Simulation summary

α-cristobalite SiO2(101) with a single-silanol density of 4.9 nm⁻², reaction O-SiH(NMe2)2* + MeOH → O-SiH(NMe2)(OMe)* + HNMe2 (co-reactant's ligand exchange; following O-H* + SiH(NMe2)3 → O-SiH(NMe2)2* + HNMe2; the grafted Si is bonded to one O of the surface), 1.63 nm² cell; r2SCAN+rVV10 (remark: not checked against measurements); E_ads before reaction (negative = bound): -0.80 eV; ΔE_rxn (separated reactants → separated products): -0.44 eV; reaction energy at the best site found, after byproduct desorption and relative to the separated reactants: -0.64 eV; relative energy of the adsorbed product state before desorption (separated reactants = 0): -0.85 eV; energy required to desorb the gaseous product: 0.42 eV